Computed values

chalcopyrite copper gallium disulfide, -3.6% biaxial (110) strain at constant perpendicular cell length; r2SCAN; ΔE vs. the undeformed cell: 34.04 meV atom⁻¹; average in-plane normal stress (+ tensile, − compressive): -8.620 GPa